Computed values

## δ-Ni$_{2}$Al$_{3}$ (#164), (10$\bar{1}$0) surface plane, 10.5 Å slab
DFT-PBEsol results
remark: doubtful: it includes the strain energy of another functional's geometry
E$_{surf}$: 2.44 J/m²

## TiAl (titanium aluminide) (#12), (010) surface plane, 13.2 Å slab
DFT-r2SCAN results
E$_{surf}$: 2.01 J/m²

## FeRu (#123), (110) surface plane, 7.3 Å slab
DFT-PBE results
remark: doubtful: it includes the strain energy of another functional's geometry
E$_{surf}$: 3.07 J/m²

## In$_{4}$AlP$_{3}$As$_{2}$ (#8), (010) surface plane, 4.2 Å slab
DFT (LDA) results
remark: doubtful: it includes the strain energy of another functional's geometry
E$_{surf}$: 0.68 J/m²